[AM05] Pd₂LaSb₂ (100) surface [P4/nmm], slab thickness = 9.3 Å: density of states within about 0.2 eV of the Fermi level = 0.553 states/eV per atom
[r²SCAN+D4] orthorhombic indium monosulfide (001) surface, slab thickness = 5.9 Å: ionization potential = 5.63 eV
[DFT-HSE06] ordered PbS₀.₅Se₀.₅ (112̄0) surface [P3m1], slab thickness = 4.2 Å: ionization potential = 5.13 eV
[rev-vdW-DF2] AgYCaGe (100) surface [C2/m], slab thickness = 16.6 Å: density of states within about 0.2 eV of the Fermi level = 0.625 states/eV per atom